Computed values

Within r2SCAN, a C vacancy near the interface of SiO2 on 4H-SiC(11-20) (distance to interface 2: 3.8 Å, within 4H-SiC, site coordination: 4 Si) (remark: one site in one model; includes a wider rearrangement of the stack; the carrier is trapped on other atoms nearby; the same calculation in HSE06 missed its lab check) is found to have an Et − Ev (0/-2), 4H-SiC of 2.29 eV.